Simulation summary

C₁₆H₁₂N₂O₈ [P1̄], oxygen vacancy defect (VO), 2i site at (0.31, 0.17, 0.72); r²SCAN+rVV10 with HSE06 band edges (remark: Its formation energy is below zero at every Fermi level, so either the crystal takes up this defect in bulk, or a competing phase that would limit it isn't listed); (+/0) CTL above the VBM 0.68 eV; (+/0) CTL below the CBM 2.56 eV
BaCa₅Te₆ [C2/m], hydrogen interstitial defect (Hᵢ); HSE; (+/-) CTL above the VBM 1.14 eV; (+/-) CTL below the CBM 1.12 eV
K2Sn(NH2)6 [R-3], K vacancy; HSE (remark: further charges may be stable); (0/-) CTL above the VBM 0.95 eV; (0/-) CTL below the CBM 2.89 eV
orthorhombic MgGeN₂, hydrogen interstitial defect (Hᵢ); r²SCAN with HSE06 band edges; (+/-) CTL above the VBM 3.25 eV; (+/-) CTL below the CBM 0.89 eV
ferroelectric orthorhombic HfO₂, lanthanum–lanthanum complex (LaHf–LaHf); PBE0 (remark: the host may rearrange around La_Hf–La_Hf(+2); the host may rearrange around La_Hf–La_Hf(+1)); (2+/+) CTL above the VBM 0.85 eV
Ca₄P₆O₁₉ [P1̄], hydrogen interstitial defect (Hᵢ); HSE; (+/-) CTL above the VBM 4.41 eV; (+/-) CTL below the CBM 3.02 eV
YSbSe3 [P21/m], Sb on Se's site, site 2e at 0.42 0.25 0.34; HSE; (0/-) CTL above the VBM 0.43 eV; (0/-) CTL below the CBM 0.91 eV
Li₂ScIO₆ [R3], lithium vacancy defect (VLi), 3a (0, 0, 0.49); r²SCAN with HSE06 band edges (remark: further charges may be stable); (0/-) CTL above the VBM 1.20 eV; (0/-) CTL below the CBM 3.46 eV